Calculated properties

a substrate-free HfO₂ film 8 cation layers thick, cut parallel to the (101) plane of the non-polar Pbcn crystal (H₂O adsorbed on both surfaces at 3 per 41 Å² each, indexed to lattice parameters 4.9, 5.7 and 5.2 Å) was studied in r2SCAN on r2SCAN+rVV10 geometries (remark: not checked against measurements), where its energy relative to the bulk monoclinic (P21/c) phase and free H2O at 0 K equals 54.8 meV per cation and its energy of the crystal that it was cut from relative to the bulk monoclinic (P21/c) phase equals 92.7 meV per cation.
a free-standing (100) film of 6 cation layers cut from monoclinic (P21/c) ZrO2 (with 4 H2O taken up on each face per 28 Å² cell) was studied in PBEsol on r2SCAN+rVV10 geometries (remark: not checked against measurements), where its energy relative to the bulk monoclinic (P21/c) phase and free H2O at 0 K equals -283.1 meV per cation.
a free-standing (112) slab of tetragonal (P42/nmc) Hf₀.₅Zr₀.₅O₂ with 8 cation layers (Miller indices referred to a 3.6 × 3.6 × 5.2 Å cell, alternating Hf and Zr planes, 1 H₂O adsorbed per 37 Å² cell on each surface) was studied in r2SCAN+rVV10 (remark: not checked against measurements; it may have no barrier to the lower form; only metastable), where its energy relative to the bulk monoclinic (P21/c) phase and free H2O at 0 K equals 351.9 meV per cation and its energy above the lowest structure found for this film equals 11 meV per cation.